Task: estimate the GFN1-xTB (tight binding) result for hexagonal GaN (+3% isotropic strain within the (0001) plane).
Answer: E_strain 14.64 meV/atom and average in-plane stress (tensile positive) 5.710 GPa

Q: What does PET-OMat-S (machine-learned potential) give for zinc-blende Si0.5Sn0.5 (uniaxial strain ε = +1% along [111])?
A: The E_strain is 0.840 meV/atom and the uniaxial stress (tension positive) is 0.994 GPa.

Task: estimate the DFT (LDA) result for Zn2PBr (R3m, No. 160) (+1% isotropic strain within the (0001) plane).
Answer: E_strain 1.820 meV/atom and average in-plane stress (tensile positive) 1.500 GPa

Q: What does DFT-PBEsol give for PbSrTi2O6 (P4mm, No. 99) (uniaxial strain ε = -1.5% along [110])?
A: The E_strain is 2.249 meV/atom and the uniaxial stress (tension positive) is -3.863 GPa.

Task: estimate the DFT-PBE result for Fe3RhN (Pm-3m, No. 221) (-0.8% isotropic strain within the (111) plane) (remark: doubtful).
Answer: E_strain 1.260 meV/atom and average in-plane stress (tensile positive) -2.256 GPa

Q: What does DFT-PBEsol give for YCo3 (R-3m, No. 166) (-2.4% isotropic strain within the (0001) plane) (remark: doubtful)?
A: The E_strain is 11.71 meV/atom.

Q: What does DFT-PBE give for Yb2SO (P4/mmm, No. 123) (-2% isotropic strain within the (001) plane) (remark: 4f levels left out)?
A: The E_strain is 10.07 meV/atom and the average in-plane stress (tensile positive) is -4.709 GPa.

Task: estimate the DFT-PBEsol result for a sheet of HfZrO3Te (uniaxial ε = +2% along the shortest lattice translation).
Answer: E_strain 3.583 meV/atom and 2D uniaxial stress σ (positive in tension) 2.834 N/m